When SrGaB2S2O4 (P-1) is calculated with DFT (r2SCAN), the crystal density is 3.695 g/cm^3, the avg. NN distance r_NN is 1.646 Å, the cell parameter a is 5.008 Å, the length of lattice vector b is 5.505 Å, the cell length c is 5.859 Å and the mean nearest-neighbor distance d_NN(O) is 1.343 Å. When BiSb3Se6 (Pmn21) is calculated with r2SCAN+D3(BJ), the crystal density is 6.253 g/cm^3, the avg. NN distance r_NN is 2.681 Å, the cell parameter a is 4.026 Å, the length of lattice vector b is 11.98 Å, the cell length c is 11.54 Å and the mean nearest-neighbour (NN) distance of antimony for a coordination number of 3 is 2.715 Å. When NaLaS2 (R-3m) is calculated with DFT (PBEsol), the crystal density is 3.783 g/cm^3, the avg. NN distance r_NN is 2.892 Å, the cell parameter a is 4.187 Å, the cell length c is 19.60 Å and the mean La-site bond distance (CN = 6) is 2.864 Å. We ran DFT (r2SCAN) on Cs2PdH6 (Fm-3m) and found that its crystal density is 3.446 g/cm^3, its avg. NN distance r_NN is 1.988 Å, its cell parameter a is 9.001 Å and its mean Cs-site bond distance (CN = 12) is 3.242 Å.